Computed values

r2SCAN+rVV10 run on Na2ZnGeO4 [Pc, #7] finished: heat of formation = -1.9 eV per atom